Calculated properties

Task: estimate the HSE06 ΔSCF on r²SCAN geometries result for the (Fᵢ + C_O) complex in alpha-quartz silicon dioxide (charge -1, atom: C with 1 F at 1.46 Å and 2 Si at 1.74 Å, part of the defect) (remark: such values missed their lab check).
Answer: C 1s binding energy minus that of carbon substituting for silicon in charge state 0 -10.23 eV